| Formula | Symmetry | System | Functional | Result |
|---|---|---|---|---|
| CdZn₂S₃ | #44 | - | r2SCAN | unit-cell parameter a 3.898 Å; unit-cell parameter b 11.76 Å; unit-cell edge length c 5.580 Å |
| TiCoNi₂Al₂ | - | (010)-oriented slab, about 12 Å thick (on the ordered crystal's own axes) | MS1 | WF 4.86 eV |